Simulation summary

crystal  space group  system  method  result
Mn3Ni2AgP3  Amm2  -1.6% biaxial strain in the (001) plane  MACE-MPA-0 (machine-learned potential)  energy relative to the unstrained structure 3.349 meV per atom; ⟨σ∥⟩ (tension positive) -2.606 GPa
Sn2CSi5  Cmm2  under uniaxial strain of -1.5% in the [010] direction  DFT-r2SCAN  energy relative to the unstrained structure 2.174 meV per atom; uniaxial stress σ (positive in tension) -2.218 GPa
GaAlAsSb  R3m  under uniaxial strain of +1% in the [0001] direction  PET-OMat-S (machine-learned potential)  energy relative to the unstrained structure 0.860 meV per atom; uniaxial stress σ (positive in tension) 1.007 GPa
ordered Mg0.5Zn0.5O  R-3m  biaxial ε∥ = +1%, (0001) plane  PET-OMat-S (machine-learned potential)  energy relative to the unstrained structure 2.014 meV per atom; ⟨σ∥⟩ (tension positive) 3.209 GPa
YLuAl2O6  P-3m1  biaxial ε∥ = -1.2%, (0001) plane  MACE-MPA-0 (machine-learned potential)  energy relative to the unstrained structure 2.261 meV per atom; ⟨σ∥⟩ (tension positive) -2.604 GPa
RbAuSe  Cmcm  biaxial ε∥ = +4.5%, (001) plane  DFT-r2SCAN  energy relative to the unstrained structure 10.57 meV per atom; ⟨σ∥⟩ (tension positive) 1.030 GPa
MnFePtNi  Pmmm  +3% strain along the [100] axis, no transverse cell relaxation  PET-OMat-S (machine-learned potential)  energy relative to the unstrained structure 7.346 meV per atom; uniaxial stress σ (positive in tension) 5.969 GPa
ordered MoSe1.5Te0.5  P3m1  biaxial ε∥ = -0.75%, (0001) plane  PBE+D3(BJ)  energy relative to the unstrained structure 1.622 meV per atom; ⟨σ∥⟩ (tension positive) -1.576 GPa